Relaxed structures from a DFT study of a Ge dangling bond (backed by two Si and one Ge) near the interface of SiO2 on relaxed Si0.75Ge0.25(001)

They can include metastable forms and reference structures, such as a clean host or a free molecule. Learned potentials proposed many of the starting structures, and made any amorphous part.

A reaction's end (Ge24H6NO72Si112, net moment 1 μB), relaxed in r2SCAN:
215
Lattice="10.9898 0 0 0 10.9898 0 0.0872 0.6446 30.3031" pbc="T T T"
H 2.734 8.341 0.026
O 10.645 5.235 0.123
O 10.921 0.372 0.301
O 5.295 9.126 0.428
O 3.512 10.956 0.384
Ge 6.612 1.212 0.549
Ge 1.734 7.32 0.552
Si 4.697 4.71 0.711
Si 6.574 6.27 0.728
Si 0.96 1.534 0.839
Si 9.869 10.196 0.787
Si 9.511 4.364 0.897
Si 5.774 8.237 1.731
Si 2.743 0.402 1.807
Si 5.598 2.912 1.944
Si 2.882 5.701 1.896
Si 0.116 8.502 1.928
Si 8.21 0.211 2.055
Si 10.83 2.968 2.197
Si 8.214 5.667 2.261
Si 4.217 7.109 3.239
Si 1.548 9.829 3.24
Si 4.153 1.614 3.272
Si 1.453 4.339 3.273
Si 9.695 7.153 3.325
Si 6.948 9.67 3.278
Si 9.532 1.553 3.491
Si 6.936 4.16 3.472
Ge 5.508 0.117 4.606
Si 2.865 8.46 4.643
Ge 0.071 0.139 4.671
Si 2.806 2.972 4.662
Ge 0.059 5.7 4.675
Ge 5.51 5.65 4.685
Si 8.344 8.454 4.725
Si 8.279 2.91 4.888
Ge 6.876 1.491 6.141
Ge 1.446 1.585 6.074
Si 4.134 4.297 6.104
Si 9.684 4.32 6.128
Ge 6.954 7.048 6.083
Ge 1.469 7.101 6.071
Si 4.165 9.787 6.08
Si 9.685 9.786 6.121
Si 2.818 0.169 7.45
Si 5.541 8.441 7.439
Si 0.054 2.946 7.465
Si 5.501 2.925 7.47
Si 2.8 5.675 7.46
Si 8.315 5.666 7.482
Si 0.053 8.433 7.479
Si 8.32 11.138 7.485
Si 4.144 1.564 8.825
Si 9.667 1.571 8.811
Si 1.442 4.288 8.807
Si 6.938 4.267 8.805
Si 4.162 7.076 8.79
Si 9.652 7.069 8.825
Si 1.458 9.783 8.818
Si 6.936 9.773 8.807
Si 2.804 2.947 10.166
Si 8.32 2.93 10.169
Ge 11.009 5.633 10.175
Ge 5.518 5.654 10.154
Si 2.826 8.425 10.178
Si 8.288 8.435 10.165
Ge 0.053 11.16 10.188
Ge 5.543 11.158 10.182
Si 9.63 9.778 11.544
Ge 1.463 1.596 11.608
Ge 6.957 1.589 11.604
Si 4.136 4.288 11.559
Si 9.643 4.261 11.59
Ge 1.44 7.024 11.572
Ge 6.919 7.06 11.572
Si 4.177 9.772 11.572
Si 5.533 3.004 12.924
Si 8.285 5.639 12.911
Si 10.966 8.39 12.862
Si 2.867 11.162 12.928
Si 0.042 2.959 12.983
Si 2.787 5.597 12.963
Si 5.502 8.411 12.958
Si 8.334 11.145 12.951
Si 1.388 9.758 14.111
Si 4.264 1.583 14.275
Si 9.673 1.581 14.312
Si 6.848 4.411 14.316
Si 4.078 7.038 14.285
Si 9.645 6.983 14.254
Si 6.978 9.726 14.263
Si 1.453 4.242 14.406
Si 2.648 8.402 15.544
Si 8.227 2.988 15.563
Si 8.338 8.366 15.635
Ge 0.095 11.107 15.61
Ge 5.694 11.153 15.636
Si 2.85 2.815 15.729
Ge 0.095 5.748 15.763
Ge 5.463 5.819 15.777
Ge 3.786 10.103 16.69
Si 2.061 0.769 16.811
Si 10.113 9.328 16.842
Si 7.106 1.562 16.999
Si 0.888 7.703 16.966
Si 4.214 4.236 17.064
Ge 9.554 4.324 17.064
Si 6.85 7.296 17.132
H 0.397 2.572 17.193
N 10.658 2.863 17.847
O 8.391 0.999 17.939
H 10.038 2.065 17.999
O 3.285 5.049 18.205
O 7.455 6.218 18.198
O 6.272 8.463 18.158
H 3.928 9.737 18.156
Si 5.48 2.632 18.259
O 9.695 9.746 18.401
O 1.853 0.675 18.489
O 1.123 7.573 18.62
O 4.343 1.526 18.701
H 0.124 3.113 18.721
Si 8.667 5.5 18.963
Si 8.816 10.914 19.083
O 0.858 5.087 19.313
Si 2.899 1.502 19.416
O 2.195 2.951 19.407
Si 2.373 4.532 19.433
O 9.756 6.601 19.46
Si 6.417 9.084 19.647
O 6.119 3.154 19.657
Si 0.37 6.601 19.668
O 7.438 10.335 19.687
O 9.719 0.706 20.202
O 4.97 9.604 20.187
O 8.07 4.761 20.279
O 6.962 8.004 20.745
Si 6.613 4.213 20.752
O 5.519 5.397 20.846
O 3.129 1.058 20.938
O 2.958 4.914 20.873
O 3.78 7.382 20.883
O 0.77 6.899 21.195
Si 4.103 5.895 21.426
Si 4.171 8.863 21.398
Si 10.256 11.303 21.695
O 9.948 9.728 21.841
O 2.847 9.652 21.856
O 0.849 0.501 21.956
O 6.764 3.439 22.147
Si 2.433 11.203 22.123
Si 6.727 8.034 22.359
O 5.253 8.685 22.614
O 9.433 1.14 22.804
Si 0.435 6.64 22.754
O 6.86 6.537 22.927
O 4.039 5.859 23.03
O 10.929 5.146 23.133
O 10.109 7.489 23.102
O 7.827 8.927 23.116
Si 9.436 8.931 23.144
O 2.986 0.608 23.583
O 1.745 6.998 23.64
O 4.991 2.237 23.741
Si 6.346 3.093 23.669
Si 9.059 1.834 24.221
O 7.493 2.161 24.285
Si 3.094 6.336 24.263
O 9.913 3.173 24.362
Si 10.039 4.763 24.442
Si 7.042 5.878 24.4
O 6.201 4.494 24.471
O 8.598 5.492 24.537
O 9.907 9.573 24.511
Si 3.934 1.4 24.634
O 2.771 5.042 25.152
O 3.89 7.417 25.159
O 3.017 2.458 25.427
O 9.367 0.905 25.493
O 6.491 6.957 25.483
O 4.661 11.438 25.733
O 10.833 5.171 25.778
Si 10.073 10.487 25.798
O 0.673 10.672 26.006
Si 3.154 3.871 26.186
Si 5.132 7.529 26.205
O 5.235 9.07 26.686
O 4.611 4.064 26.852
Si 4.5 10.476 27.048
O 9.415 9.794 27.102
O 2.915 10.258 27.287
O 2.164 3.89 27.431
Si 10.578 5.129 27.369
Si 1.438 10.86 27.421
O 4.876 6.6 27.5
O 9.082 5.652 27.706
O 1.367 1.427 27.785
O 10.717 3.607 27.954
Si 5.149 5.075 27.996
O 0.674 6.15 28.022
O 6.717 4.711 28.109
Si 1.182 2.943 28.27
O 5.069 11.101 28.444
O 0.626 10.003 28.525
Si 10.058 9.519 28.564
Si 7.955 5.435 28.844
O 10.093 7.974 28.98
O 4.443 4.916 29.442
Si 0.325 6.968 29.387
O 7.379 6.816 29.51
H 7.408 2.385 29.615
O 9.243 10.33 29.692
O 1.557 3.019 29.829
O 8.569 4.482 30.017
Si 5.075 11.229 30.091

A reaction's end (Ge24H6NO72Si112, net moment 1 μB), relaxed in r2SCAN:
215
Lattice="10.9898 0 0 0 10.9898 0 0.0872 0.6446 30.3031" pbc="T T T"
H 2.73 8.343 0.031
O 10.633 5.248 0.13
O 10.915 0.373 0.298
O 5.286 9.126 0.426
O 3.506 10.954 0.381
Ge 6.604 1.21 0.541
Ge 1.725 7.318 0.54
Si 4.689 4.707 0.702
Si 6.568 6.266 0.718
Si 0.954 1.536 0.832
Si 9.863 10.194 0.776
Si 9.504 4.365 0.893
Si 5.768 8.233 1.721
Si 2.735 0.401 1.799
Si 5.591 2.909 1.935
Si 2.873 5.7 1.885
Si 0.108 8.498 1.917
Si 8.203 0.208 2.044
Si 10.822 2.967 2.19
Si 8.204 5.664 2.257
Si 4.209 7.103 3.231
Si 1.536 9.825 3.232
Si 4.146 1.611 3.264
Si 1.444 4.336 3.264
Si 9.686 7.15 3.317
Si 6.94 9.668 3.269
Si 9.524 1.55 3.481
Si 6.926 4.158 3.466
Ge 5.502 0.116 4.601
Si 2.857 8.457 4.637
Ge 0.065 0.139 4.664
Si 2.799 2.969 4.657
Ge 5.502 5.649 4.679
Ge 0.051 5.698 4.666
Si 8.335 8.453 4.72
Si 8.272 2.907 4.881
Ge 6.867 1.488 6.132
Ge 1.438 1.581 6.065
Si 4.128 4.297 6.097
Si 9.68 4.319 6.119
Ge 6.944 7.045 6.075
Ge 1.459 7.097 6.061
Si 4.158 9.787 6.073
Si 9.68 9.788 6.112
Si 2.81 0.171 7.446
Si 5.537 8.438 7.435
Si 0.051 2.944 7.46
Si 5.497 2.924 7.466
Si 2.792 5.678 7.458
Si 8.308 5.668 7.477
Si 0.051 8.433 7.474
Si 8.312 11.141 7.481
Si 4.14 1.562 8.823
Si 9.664 1.568 8.807
Si 1.432 4.292 8.807
Si 6.928 4.27 8.803
Si 4.16 7.07 8.791
Si 9.651 7.064 8.821
Si 1.447 9.789 8.818
Si 6.926 9.775 8.805
Si 2.802 2.95 10.177
Si 8.317 2.932 10.175
Ge 11.008 5.638 10.182
Ge 5.519 5.658 10.163
Si 2.82 8.428 10.185
Si 8.281 8.436 10.172
Ge 0.05 11.166 10.197
Ge 5.542 11.163 10.187
Ge 1.454 1.6 11.615
Ge 6.954 1.586 11.605
Si 4.143 4.293 11.572
Si 9.645 4.265 11.597
Ge 1.437 7.024 11.575
Ge 6.913 7.062 11.579
Si 4.174 9.781 11.578
Si 9.627 9.78 11.551
Si 5.546 3.003 12.944
Si 8.283 5.65 12.931
Si 10.971 8.39 12.878
Si 2.862 11.176 12.945
Si 0.046 2.965 13.006
Si 2.783 5.608 12.984
Si 5.506 8.417 12.973
Si 8.33 11.154 12.967
Si 1.384 9.766 14.124
Si 4.26 1.598 14.293
Si 9.665 1.586 14.329
Si 6.869 4.403 14.341
Si 4.084 7.044 14.309
Si 9.655 6.98 14.277
Si 6.967 9.74 14.284
Si 1.44 4.267 14.433
Si 8.269 3.01 15.608
Si 2.652 8.422 15.56
Si 8.339 8.374 15.641
Ge 0.094 11.122 15.611
Si 2.831 2.828 15.738
Ge 5.663 11.157 15.656
Ge 0.061 5.726 15.806
Ge 5.474 5.81 15.787
Ge 3.713 10.172 16.709
Si 1.979 0.87 16.85
Si 10.123 9.333 16.837
Si 7.105 1.563 16.986
Si 0.887 7.699 16.957
Si 4.214 4.23 17.074
Si 6.881 7.266 17.14
Ge 9.706 4.157 17.165
N 10.853 2.774 17.678
H 10.274 1.951 17.799
O 8.352 0.935 17.9
O 7.516 6.16 18.146
H 3.926 9.742 18.149
O 3.314 5.071 18.213
O 6.292 8.416 18.174
Si 5.485 2.622 18.263
O 9.72 9.743 18.396
O 1.851 0.703 18.522
H 0.272 2.961 18.585
O 1.123 7.589 18.61
O 4.369 1.494 18.699
Si 8.719 5.441 18.944
Si 8.821 10.907 19.068
O 0.888 5.102 19.298
Si 2.93 1.502 19.431
O 2.291 2.969 19.447
Si 2.394 4.548 19.437
O 9.767 6.587 19.449
O 6.115 3.155 19.66
Si 0.379 6.604 19.655
Si 6.433 9.064 19.653
O 7.462 10.304 19.693
O 9.712 0.697 20.193
O 4.989 9.601 20.188
O 8.074 4.763 20.278
Si 6.623 4.216 20.747
O 5.527 5.397 20.85
O 6.968 7.987 20.757
O 3.165 1.042 20.949
O 2.953 4.951 20.887
O 3.801 7.392 20.896
H 10.591 3.275 21.04
O 0.773 6.913 21.186
Si 4.117 5.903 21.432
Si 4.189 8.873 21.404
Si 10.266 11.304 21.675
O 9.969 9.726 21.836
O 0.86 0.501 21.942
O 2.859 9.649 21.869
O 6.766 3.442 22.147
Si 2.44 11.2 22.122
Si 6.737 8.037 22.367
O 5.27 8.702 22.625
Si 0.448 6.647 22.742
O 9.442 1.126 22.799
O 6.859 6.542 22.943
O 4.062 5.863 23.041
O 10.943 5.154 23.132
O 10.125 7.493 23.111
O 7.844 8.926 23.12
Si 9.453 8.935 23.137
O 2.979 0.608 23.589
O 1.759 7.001 23.632
O 4.989 2.244 23.749
Si 6.352 3.089 23.664
Si 9.061 1.831 24.204
O 7.492 2.142 24.275
O 9.9 3.181 24.337
Si 3.103 6.339 24.259
Si 10.043 4.768 24.43
Si 7.05 5.877 24.407
O 6.222 4.485 24.483
O 8.61 5.508 24.547
O 9.922 9.581 24.506
Si 3.931 1.401 24.631
O 2.771 5.046 25.151
O 3.891 7.417 25.169
O 3.013 2.455 25.433
O 9.383 0.92 25.489
O 6.494 6.946 25.502
O 4.655 11.437 25.734
O 10.838 5.151 25.776
Si 10.082 10.499 25.786
O 0.681 10.679 26.011
Si 3.151 3.873 26.178
Si 5.135 7.527 26.209
O 5.241 9.069 26.693
O 4.607 4.066 26.85
Si 4.5 10.473 27.043
O 9.417 9.807 27.093
O 2.918 10.248 27.299
O 2.163 3.893 27.43
Si 10.576 5.115 27.362
Si 1.444 10.858 27.424
O 4.874 6.604 27.513
O 9.081 5.641 27.705
O 1.382 1.422 27.801
O 10.717 3.597 27.96
Si 5.142 5.075 27.992
O 0.667 6.139 28.024
O 6.709 4.705 28.116
Si 1.187 2.942 28.268
O 5.07 11.103 28.441
O 0.625 10.003 28.528
Si 10.056 9.523 28.55
Si 7.952 5.429 28.838
O 10.087 7.976 28.968
O 4.435 4.909 29.44
Si 0.313 6.967 29.377
O 7.381 6.812 29.508
H 7.404 2.387 29.612
O 9.238 10.327 29.684
O 1.557 3.025 29.831
O 8.564 4.478 30.017
Si 5.068 11.228 30.082

A reaction's end (Ge24H6NO72Si112, net moment 1 μB), relaxed in r2SCAN:
215
Lattice="10.9898 0 0 0 10.9898 0 0.0872 0.6446 30.3031" pbc="T T T"
H 2.727 8.339 0.029
O 10.631 5.239 0.134
O 10.92 0.369 0.305
O 5.29 9.125 0.424
O 3.506 10.949 0.391
Ge 6.604 1.209 0.54
Ge 1.724 7.316 0.545
Si 4.687 4.712 0.709
Si 6.566 6.269 0.728
Si 0.961 1.529 0.844
Si 9.865 10.194 0.783
Si 9.499 4.363 0.901
Si 5.769 8.237 1.725
Si 2.74 0.397 1.812
Si 5.594 2.91 1.935
Si 2.874 5.703 1.894
Si 0.111 8.499 1.924
Si 8.204 0.211 2.047
Si 10.825 2.967 2.192
Si 8.206 5.668 2.264
Si 4.212 7.107 3.236
Si 1.54 9.823 3.24
Si 4.152 1.612 3.269
Si 1.447 4.337 3.269
Si 9.691 7.152 3.323
Si 6.943 9.672 3.273
Si 9.528 1.55 3.484
Si 6.929 4.158 3.468
Ge 5.509 0.12 4.606
Si 2.863 8.459 4.645
Ge 0.071 0.142 4.668
Si 2.805 2.972 4.66
Ge 0.058 5.701 4.671
Ge 5.508 5.652 4.682
Si 8.341 8.457 4.723
Si 8.278 2.91 4.885
Ge 6.875 1.491 6.137
Ge 1.445 1.585 6.068
Si 4.136 4.3 6.099
Si 9.687 4.321 6.123
Ge 6.952 7.047 6.077
Ge 1.466 7.098 6.067
Si 4.166 9.79 6.077
Si 9.686 9.79 6.115
Si 2.819 0.176 7.449
Si 5.547 8.441 7.438
Si 0.061 2.949 7.464
Si 5.506 2.929 7.469
Si 2.803 5.681 7.461
Si 8.317 5.672 7.479
Si 0.06 8.438 7.477
Si 8.321 11.144 7.484
Si 4.15 1.567 8.825
Si 9.674 1.572 8.809
Si 1.445 4.297 8.81
Si 6.939 4.275 8.805
Si 4.172 7.074 8.793
Si 9.662 7.067 8.823
Si 1.456 9.795 8.82
Si 6.937 9.777 8.807
Si 8.328 2.937 10.176
Si 2.816 2.955 10.181
Ge 0.035 5.646 10.183
Ge 5.533 5.664 10.166
Si 2.831 8.434 10.185
Si 8.294 8.439 10.174
Ge 0.062 11.174 10.2
Ge 5.553 11.166 10.187
Ge 1.468 1.608 11.619
Ge 6.964 1.588 11.603
Si 4.16 4.298 11.574
Si 9.664 4.269 11.592
Ge 1.454 7.033 11.58
Ge 6.928 7.066 11.585
Si 4.184 9.786 11.578
Si 9.642 9.783 11.55
Si 5.565 3.007 12.946
Si 8.309 5.652 12.927
Si 10.99 8.401 12.883
Si 2.874 11.182 12.947
Si 0.061 2.977 13.009
Si 2.802 5.615 12.984
Si 5.516 8.424 12.974
Si 8.344 11.157 12.961
Si 1.395 9.783 14.137
Si 4.268 1.606 14.293
Si 9.675 1.593 14.321
Si 6.911 4.396 14.335
Si 4.105 7.045 14.313
Si 9.676 6.985 14.276
Si 6.979 9.748 14.279
Si 1.454 4.285 14.436
Si 8.313 3.011 15.629
Si 2.664 8.422 15.565
Si 8.348 8.376 15.626
Ge 0.09 11.145 15.627
Si 2.842 2.841 15.744
Ge 5.69 11.18 15.654
Ge 0.081 5.738 15.831
Ge 5.522 5.804 15.763
Ge 3.758 10.157 16.702
Si 2.018 0.835 16.835
Si 10.123 9.339 16.822
Si 7.142 1.568 17.007
Si 4.285 4.218 17.046
Si 0.892 7.734 16.977
Si 6.927 7.237 17.133
Ge 9.763 4.143 17.173
O 8.388 0.933 17.898
O 7.588 6.136 18.117
O 3.468 5.088 18.217
O 6.308 8.372 18.167
H 3.942 9.756 18.153
Si 5.496 2.598 18.266
O 9.719 9.718 18.385
O 1.838 0.702 18.504
O 1.081 7.714 18.639
O 4.356 1.481 18.681
Si 8.76 5.399 18.967
O 1.009 5.224 19.113
Si 8.833 10.889 19.053
O 2.271 3.001 19.313
Si 2.908 1.534 19.398
Si 2.445 4.577 19.361
O 9.793 6.557 19.461
Si 0.405 6.625 19.639
Si 6.446 9.037 19.637
O 6.035 3.156 19.691
O 7.462 10.287 19.663
H 10.814 2.792 20.117
O 9.71 0.655 20.201
O 4.994 9.567 20.161
O 7.995 4.787 20.262
Si 6.568 4.233 20.75
N 10.49 3.507 20.754
O 6.978 7.973 20.755
O 3.107 1.122 20.937
O 2.934 4.913 20.859
O 5.486 5.421 20.875
O 3.739 7.389 20.901
H 9.666 3.154 21.222
O 0.789 6.854 21.19
Si 4.06 5.898 21.433
Si 4.178 8.866 21.381
H 0.209 3.644 21.464
Si 10.256 11.278 21.686
O 2.873 9.691 21.828
O 9.975 9.701 21.854
O 0.843 0.496 21.964
Si 2.433 11.23 22.106
O 6.754 3.459 22.151
Si 6.728 8.023 22.36
O 5.255 8.681 22.604
Si 0.436 6.634 22.747
O 9.407 1.096 22.799
O 4.001 5.849 23.04
O 6.853 6.534 22.952
O 10.091 7.458 23.085
O 7.827 8.921 23.119
Si 9.437 8.908 23.143
O 10.964 5.143 23.182
O 2.973 0.624 23.577
O 4.978 2.253 23.745
Si 6.339 3.098 23.666
O 1.73 7.029 23.651
Si 9.039 1.81 24.203
O 7.476 2.145 24.276
O 9.889 3.158 24.32
Si 3.073 6.353 24.269
Si 7.046 5.874 24.417
O 6.209 4.488 24.494
Si 10.035 4.745 24.454
O 9.909 9.531 24.523
Si 3.917 1.415 24.628
O 8.605 5.492 24.56
O 2.739 5.072 25.177
O 3.89 7.424 25.161
O 2.999 2.475 25.422
O 9.358 0.889 25.481
O 6.494 6.949 25.508
O 4.635 11.45 25.735
O 10.823 5.103 25.808
Si 10.065 10.473 25.789
O 0.663 10.669 26.011
Si 3.131 3.885 26.185
Si 5.13 7.534 26.207
O 5.235 9.079 26.685
O 4.588 4.078 26.856
Si 4.488 10.478 27.04
O 9.404 9.793 27.103
O 2.906 10.244 27.293
O 2.146 3.885 27.438
Si 10.567 5.098 27.393
Si 1.43 10.85 27.422
O 4.865 6.615 27.513
O 9.073 5.633 27.723
O 1.368 1.414 27.799
O 10.709 3.588 28.009
Si 5.13 5.086 27.996
O 0.658 6.135 28.032
O 6.695 4.71 28.124
Si 1.184 2.929 28.285
O 5.056 11.104 28.441
O 0.618 9.994 28.529
Si 10.049 9.516 28.559
Si 7.939 5.428 28.851
O 10.08 7.971 28.984
O 4.424 4.925 29.445
Si 0.309 6.963 29.386
O 7.373 6.815 29.516
H 7.405 2.382 29.61
O 9.237 10.328 29.692
O 1.58 3.005 29.841
O 8.548 4.479 30.032
Si 5.065 11.227 30.083

A reaction's end (Ge24H6NO72Si112, net moment 1 μB), relaxed in r2SCAN:
215
Lattice="10.9898 0 0 0 10.9898 0 0.0872 0.6446 30.3031" pbc="T T T"
H 2.739 8.35 0.031
O 10.655 5.238 0.131
O 10.919 0.382 0.298
O 5.288 9.136 0.432
O 3.511 10.966 0.378
Ge 6.61 1.219 0.54
Ge 1.735 7.325 0.542
Si 4.695 4.713 0.704
Si 6.571 6.276 0.717
Si 0.957 1.546 0.832
Si 9.868 10.203 0.775
Si 9.511 4.372 0.891
Si 5.773 8.241 1.724
Si 2.741 0.413 1.796
Si 5.6 2.918 1.936
Si 2.88 5.707 1.887
Si 0.115 8.508 1.915
Si 8.208 0.216 2.043
Si 10.825 2.974 2.192
Si 8.212 5.677 2.251
Si 4.215 7.111 3.232
Si 1.543 9.836 3.229
Si 4.152 1.621 3.263
Si 1.449 4.345 3.263
Si 9.693 7.162 3.314
Si 6.946 9.678 3.269
Si 9.529 1.556 3.481
Si 6.935 4.17 3.462
Ge 5.508 0.128 4.599
Si 2.863 8.468 4.635
Ge 0.072 0.148 4.662
Si 2.805 2.98 4.655
Ge 0.058 5.71 4.663
Ge 5.51 5.659 4.678
Si 8.343 8.464 4.718
Si 8.279 2.918 4.878
Ge 6.873 1.502 6.129
Ge 1.443 1.592 6.062
Si 4.134 4.309 6.094
Si 9.687 4.33 6.114
Ge 1.464 7.109 6.059
Ge 6.95 7.056 6.072
Si 4.164 9.798 6.07
Si 9.686 9.799 6.11
Si 2.816 0.183 7.442
Si 5.543 8.45 7.431
Si 8.317 0.164 7.477
Si 5.504 2.938 7.464
Si 0.057 2.957 7.456
Si 2.798 5.691 7.454
Si 8.314 5.678 7.471
Si 0.058 8.445 7.472
Si 4.148 1.573 8.816
Si 9.669 1.583 8.803
Si 1.439 4.304 8.802
Si 6.934 4.288 8.801
Si 4.166 7.085 8.788
Si 9.656 7.073 8.814
Si 1.453 9.803 8.815
Si 6.932 9.787 8.799
Si 8.32 2.946 10.17
Si 2.814 2.963 10.167
Ge 5.526 5.679 10.162
Ge 11.015 5.65 10.175
Si 2.826 8.443 10.184
Si 8.286 8.445 10.162
Ge 0.055 11.182 10.191
Ge 5.545 11.172 10.183
Si 9.633 9.787 11.535
Ge 1.471 1.612 11.603
Ge 6.953 1.6 11.596
Si 4.152 4.309 11.562
Si 9.647 4.282 11.589
Ge 1.443 7.035 11.569
Ge 6.914 7.091 11.585
Si 4.18 9.793 11.582
Si 5.545 3.014 12.938
Si 8.286 5.671 12.923
Si 10.976 8.404 12.868
Si 2.868 11.187 12.946
Si 8.328 11.155 12.941
Si 0.063 2.983 12.982
Si 2.796 5.625 12.974
Si 5.51 8.446 12.999
Si 1.393 9.768 14.122
Si 4.259 1.614 14.296
Si 9.688 1.574 14.267
Si 6.87 4.419 14.325
Si 9.654 7.007 14.268
Si 4.089 7.051 14.322
Si 6.973 9.787 14.311
Si 1.45 4.287 14.415
Si 8.329 3.028 15.515
Si 2.66 8.437 15.576
Si 8.333 8.393 15.645
Ge 0.084 11.122 15.588
Si 2.812 2.832 15.73
Ge 5.67 11.228 15.704
Ge 0.085 5.764 15.774
Ge 5.478 5.804 15.801
Ge 3.706 10.204 16.722
Si 1.945 0.88 16.843
Si 10.117 9.35 16.839
Si 0.878 7.716 16.967
Si 7.197 1.768 17.097
Si 4.212 4.202 17.07
Ge 9.736 4.181 17.09
Si 6.875 7.283 17.146
N 10.872 2.798 17.629
H 10.287 1.982 17.762
H 7.309 3.22 17.837
O 8.394 0.987 17.932
O 7.515 6.18 18.142
O 3.321 5.023 18.227
O 6.288 8.427 18.187
H 3.896 9.751 18.16
Si 5.396 2.572 18.326
O 9.721 9.769 18.396
O 1.76 0.7 18.512
H 0.284 2.998 18.536
O 1.058 7.571 18.622
O 4.263 1.434 18.663
Si 8.686 5.374 18.897
Si 8.832 10.93 19.084
O 0.888 5.078 19.299
Si 2.849 1.465 19.438
O 2.25 2.946 19.489
Si 2.39 4.523 19.453
O 9.728 6.485 19.498
Si 0.343 6.561 19.666
Si 6.437 9.081 19.664
O 7.458 10.329 19.682
O 5.855 3.05 19.813
O 9.719 0.701 20.225
O 7.997 4.601 20.156
O 4.991 9.609 20.207
Si 6.56 4.151 20.75
O 6.984 8.013 20.772
O 3.112 0.994 20.946
O 2.959 4.941 20.893
O 5.539 5.399 20.862
O 3.81 7.386 20.881
O 0.753 6.885 21.19
Si 4.12 5.902 21.43
Si 4.189 8.862 21.411
Si 10.247 11.288 21.709
O 9.931 9.712 21.847
O 2.851 9.617 21.892
O 0.839 11.454 22
Si 2.422 11.165 22.146
O 6.789 3.446 22.176
Si 6.737 8.034 22.381
O 5.264 8.685 22.635
Si 0.427 6.621 22.747
O 9.424 1.124 22.823
O 6.867 6.534 22.944
O 4.059 5.876 23.039
O 10.916 5.128 23.132
O 10.106 7.472 23.115
O 7.832 8.917 23.162
Si 9.441 8.916 23.156
O 2.985 0.59 23.598
O 1.738 6.974 23.637
O 4.987 2.236 23.749
Si 6.347 3.088 23.682
Si 9.049 1.822 24.233
O 7.484 2.149 24.312
Si 3.094 6.331 24.258
O 9.903 3.162 24.385
Si 10.031 4.752 24.443
Si 7.038 5.87 24.411
O 6.196 4.486 24.493
O 9.944 9.563 24.512
Si 3.935 1.39 24.636
O 8.593 5.482 24.562
O 2.783 5.028 25.144
O 3.871 7.413 25.174
O 3.015 2.439 25.442
O 9.36 0.891 25.506
O 6.48 6.946 25.498
O 4.667 11.43 25.736
O 10.836 5.166 25.776
Si 10.082 10.481 25.796
O 0.678 10.683 26.02
Si 3.155 3.861 26.181
Si 5.12 7.522 26.209
O 5.229 9.061 26.701
O 4.607 4.049 26.861
Si 4.502 10.472 27.048
O 9.423 9.777 27.099
O 2.918 10.264 27.307
O 2.158 3.894 27.425
Si 10.577 5.13 27.362
Si 1.44 10.864 27.432
O 4.863 6.594 27.509
O 9.082 5.658 27.705
O 1.366 1.428 27.811
O 10.714 3.613 27.963
Si 5.143 5.069 27.994
O 0.67 6.153 28.021
O 6.713 4.711 28.115
Si 1.181 2.951 28.27
O 5.078 11.102 28.443
O 0.628 10.001 28.535
Si 10.06 9.517 28.561
Si 7.953 5.441 28.836
O 10.089 7.976 28.998
O 4.44 4.907 29.445
Si 0.324 6.968 29.384
O 7.378 6.822 29.505
H 7.411 2.396 29.611
O 9.241 10.336 29.684
O 1.556 3.039 29.831
O 8.568 4.492 30.015
Si 5.074 11.236 30.082
